Computed values

| Crystal | Case | Theory | Remark | (+4/0) charge transition level above the a-InGaZnO₄ VBM [eV] |
|---|---|---|---|---|
| missing O atom with S added, near the boundary of amorphous SiO₂ on amorphous InGaZnO₄ | in the amorphous InGaZnO₄, 6.4 Å away from interface 1 | HISS | one site in one model; includes a wider rearrangement of the stack; an unsure charge correction; the same calculation in HSE06 missed its lab check | 2.53 |